First-principles data

A neutral S vacancy (site 2 of 2) in SnSSe [P3m1] (24-atom cell, from the pure elements) was studied in MACE-MPA-0+D3(BJ) (machine-learned potential), where its ΔEf equals 1.76 eV.

Va_Si^{×} (site 3 of 3) in Pd2Ni2GeSi3 [Pm] (32-atom cell, from the pure elements) was studied in DFT-PBEsol (remark: doubtful: it includes the strain energy of another functional's geometry), where its ΔEf equals 1.62 eV.

Va_Te^{×} in Ga2S2Te [I41md] (30-atom cell, from the pure elements) was studied in PET-OMat-S+D3(BJ) (machine-learned potential), where its ΔEf equals 2.08 eV.

Cu_i^{×} in SrCd2As2 [P-3m1] (under +1.2% of biaxial strain in the (0001) plane (on the ordered crystal's own axes), 30-atom cell, from the pure elements) was studied in SevenNet-l3i5 (machine-learned potential), where its ΔEf equals 0.87 eV.